We ran r2SCAN meta-GGA on a (011̄2)-oriented surface of Ti₈Sb [R3̄, No. 148] and found that its vacuum work function is 3.53 eV. We ran r2SCAN meta-GGA on a (111̄)-oriented surface of Hf₇N₈ [P1̄, No. 2] and found that its vacuum work function is 2.52 eV. When a (211)-oriented surface of Co₂NiGe₂ [Pmma, No. 51] is calculated with r2SCAN meta-GGA, the vacuum work function is 4.64 eV. We ran r2SCAN meta-GGA on the (10-10) surface of La3Pd4 [R-3] and found that its vacuum work function is 2.75 eV. When the (51-1) surface of Fe2Ni8Ge [C2/m] is calculated with r2SCAN meta-GGA, the vacuum work function is 4.94 eV. We ran r2SCAN meta-GGA on a (031)-oriented surface of Ti₅Si₄ [Pnma, No. 62] and found that its vacuum work function is 4.17 eV. We ran r2SCAN+rVV10 on a (0001)-oriented surface of Hf₂CS MAX phase and found that its vacuum work function is 5.25 eV. We ran r2SCAN meta-GGA on a (211)-oriented surface of SrRh₄As₂ [P4₂/mnm, No. 136] and found that its vacuum work function is 3.87 eV. When a (111̄)-oriented surface of ZrNb₅C₄ [C2/m, No. 12] is calculated with r2SCAN meta-GGA, the vacuum work function is 3.35 eV. When a (011)-oriented surface of Y₂Al₃Si₄ [Cmce, No. 64] is calculated with r2SCAN meta-GGA, the vacuum work function is 4.23 eV. We ran r2SCAN+rVV10 on a (013)-oriented surface of Sr₄GaSb [Pnma, No. 62] and found that its vacuum work function is 2.45 eV. We ran r2SCAN+rVV10 on a (114)-oriented surface of Zr₃Fe₄Si₄ [Immm, No. 71] and found that its vacuum work function is 4.12 eV. We ran r2SCAN meta-GGA on a (120)-oriented surface of Y₂InGaGe [Pmc2₁, No. 26] and found that its vacuum work function is 3.85 eV. We ran r2SCAN meta-GGA on a (112̄0)-oriented surface of Sc₃AgGa₂ [P3̄m1, No. 164] and found that its vacuum work function is 3.96 eV. When the (102) surface of WRu3Si2 [P4/mmm] is calculated with r2SCAN meta-GGA, the vacuum work function is 4.65 eV. We ran r2SCAN meta-GGA on a (110)-oriented surface of Ti₆In₂O [C2/m, No. 12] and found that its vacuum work function is 4.26 eV. We ran DFT (PBEsol) on a (101̄2)-oriented surface of InZr₃N₂ [P6₃/mmc, No. 194] and found that its vacuum work function is 3.30 eV. When a (130)-oriented surface of Hf₃AlO [Cmcm, No. 63] is calculated with r2SCAN+rVV10, the vacuum work function is 4.03 eV. We ran r2SCAN meta-GGA on a (112)-oriented surface of Lu₃Si₄ [Immm, No. 71] and found that its vacuum work function is 3.97 eV. When a (010)-oriented surface of KGe₃Te₄ [Cmmm, No. 65] is calculated with r2SCAN+rVV10, the vacuum work function is 4.46 eV. When a (101)-oriented surface of CoSi₄ [I4/mmm, No. 139] (spin-paired calculation) is calculated with r2SCAN meta-GGA, the vacuum work function is 4.78 eV. We ran r2SCAN meta-GGA on a (313̄)-oriented surface of Ta₂Nb₅W₅ [C2/m, No. 12] and found that its vacuum work function is 4.67 eV. We ran r2SCAN+rVV10 on a (001)-oriented surface of Y₄TeS₂ [Cmcm, No. 63] and found that its vacuum work function is 3.13 eV. When a (001)-oriented surface of Sr₂Fe₂Ge₂N [C2/m, No. 12] is calculated with r2SCAN meta-GGA, the vacuum work function is 2.66 eV.